DFT results

Formula; Symmetry; Case; Functional; Remark; Site spin magnetisation (Voronoi-cell integration) [electrons]
ordered Hf0.5Zr0.5O2; Pc, No. 7; tungsten–hydrogen complex (W_Hf–H_i), polar orthorhombic phase, Hf and Zr in alternate (001) planes, charge -2, spin 1/2, about C1 symmetry, nucleus: W with 1 H at 1.71 Å, 6 O at 2.06 to 2.29 Å and 1 Zr at 2.91 Å, part of the defect and with the most spin; PBEsol on HSE06 geometries; -; 0.694
4H-SiC; P6_3mc, No. 186; native silicon interstitial, 4H polytype, charge +1, spin 1/2, about C1 symmetry, nucleus: Si with 4 C at 1.82 to 2.03 Å and 1 Si at 2.35 Å, 3.43 Å from the atom with the most spin; r2SCAN on HSE06 geometries; "this charge is never the stable one; probably depends on the cell's size; sensitive to the k-mesh"; 0.068